monoclinic SbTe₂ (C2/m); HSE06; calculated band gap: 0.00 eV